We ran LDA on Mg2Br3I in P-6m2, hexagonal and found that its hole effective mass (harmonic mean over directions) is 1.666 m₀. We ran PBEsol+D3 on AlB3N3P in Pmm2, orthorhombic (P = 4.5 GPa) (remark: doubtful) and found that its hole effective mass (harmonic mean over directions) is 0.919 m₀. We ran PBE on InAl5P6 in P3m1, trigonal and found that its hole effective mass (harmonic mean over directions) is 0.395 m₀. We ran r2SCAN on Cs3Cl2Br in Immm (-1.2% uniaxial strain along [100]) (remark: doubtful) and found that its hole effective mass (harmonic mean over directions) is 1.647 m₀. We ran PBEsol on AlB3N4 in P3m1, trigonal and found that its hole effective mass (harmonic mean over directions) is 0.948 m₀. When CsPbI3 in I4/mcm (+1.2% uniaxial strain along [100]) is calculated with PBE+D3, the hole effective mass (harmonic mean over directions) is 0.198 m₀. When β-tridymite SiO2 in P63/mmc (-0.8% biaxial strain in the (10-10) plane) is calculated with PBE (remark: doubtful), the hole effective mass (harmonic mean over directions) is 1.494 m₀. When PbZrO3 in I4/m, tetragonal (fixed PbTiO3 cell) is calculated with r2SCAN, the hole effective mass (harmonic mean over directions) is 1.231 m₀. We ran PBE+D3(BJ) on Zn3SSeTe in P3m1, trigonal (under biaxial strain of +1.5% in the (0001) plane) and found that its hole effective mass (harmonic mean over directions) is 0.234 m₀, its E_strained − E_unstrained is 3.810 meV/atom and its mean in-plane stress σ_∥ (positive = tensile) is 1.740 GPa. When Sc3TaO7 in C2221 (+1.6% biaxial strain in the (010) plane) is calculated with mBJ, the hole effective mass (harmonic mean over directions) is 1.991 m₀. We ran LAK on Ba2TiSnO6 in Pmm2, orthorhombic (remark: doubtful) and found that its hole effective mass (harmonic mean over directions) is 1.138 m₀. When GeSiO4 in Pmn21, orthorhombic (+3% shear deformation between [001] and [100]) is calculated with PBEsol, the hole effective mass (harmonic mean over directions) is 1.255 m₀, the E_strained − E_unstrained is 4.309 meV/atom and the shearing stress is 5.328 GPa. We ran vdW-DF-C09 on SnGe2SiO8 in Imm2 (at 8 GPa) and found that its hole effective mass (harmonic mean over directions) is 1.329 m₀. We ran PBEsol on a freestanding sheet of Mo2S3Se and found that its hole effective mass (harmonic mean over directions) is 0.598 m₀. When PbWO5 in Pm, monoclinic is calculated with PBEsol, the hole effective mass (harmonic mean over directions) is 1.931 m₀. We ran vdW-DF-cx on Mg3Zn2S5 in I4/mmm (at 20 GPa) and found that its hole effective mass (harmonic mean over directions) is 0.443 m₀. We ran PBEsol on ZnLu2O4 in I4/mmm and found that its hole effective mass (harmonic mean over directions) is 0.699 m₀. We ran PBE on YSc2In2N5 in Imm2, orthorhombic (uniaxial [100] strain of -0.5%) and found that its hole effective mass (harmonic mean over directions) is 0.397 m₀, its E_strained − E_unstrained is 0.326 meV/atom and its uniaxial stress (tension positive) is -1.502 GPa. We ran PBE on Sn2GeSiO8 in Pm, monoclinic (under biaxial strain of +0.5% in the (001) plane) and found that its hole effective mass (harmonic mean over directions) is 1.598 m₀, its E_strained − E_unstrained is 0.402 meV/atom and its mean in-plane stress σ_∥ (positive = tensile) is 1.455 GPa. We ran PBE on SnGeSiSe6 in Cc (remark: doubtful) and found that its hole effective mass (harmonic mean over directions) is 1.136 m₀. When Sn2SSe3 in P-3m1, trigonal (under biaxial strain of -1% in the (0001) plane) is calculated with GLLB-SC, the hole effective mass (harmonic mean over directions) is 0.556 m₀. When ScTaO4 in P21, monoclinic (under biaxial strain of +1.5% in the (100) plane) is calculated with PBEsol (remark: doubtful), the hole effective mass (harmonic mean over directions) is 1.465 m₀. We ran PBE on Ga6Al2NP7 in Pm, monoclinic (under biaxial strain of +1.6% in the (100) plane) and found that its hole effective mass (harmonic mean over directions) is 0.224 m₀, its E_strained − E_unstrained is 4.994 meV/atom and its mean in-plane stress σ_∥ (positive = tensile) is 2.699 GPa. When HfZrSn2O8 in P-4m2, tetragonal is calculated with PBEsol (remark: doubtful), the hole effective mass (harmonic mean over directions) is 2.040 m₀.